{"formula": "Co-Ir compound CoIr3", "sg": "Pm-3m, cubic", "xc": "vdW-DF-C09", "calculated bandgap energy [eV]": 0.00}
{"formula": "wurtz-stannite AgCd2GaS4", "case": "-3.6% uniaxial strain along [001], other dimensions held", "xc": "PBEsol", "electron effective mass [mₑ]": 0.13}
{"formula": "Cd2HgZnS4 (cadmium mercury zinc sulfide)", "sg": "P1, triclinic", "xc": "Stillinger-Weber (force field)", "K_0 [GPa]": 66}
{"formula": "Pd-Cd compound Pd2Cd", "sg": "C2/m, monoclinic", "case": "on the lattice of Pd2In", "xc": "PBEsol", "density of states within about 0.2 eV of the Fermi energy [states/eV per atom]": 0.472, "Hill shear modulus [GPa]": 44.84, "Young's modulus E in the Hill approximation [GPa]": 121.4, "isotropic Poisson ratio (VRH)": 0.354, "polycrystalline longitudinal elastic wave velocity v_l [km/s]": 4.216, "speed of sound (shear waves, polycrystal) [km/s]": 2.005}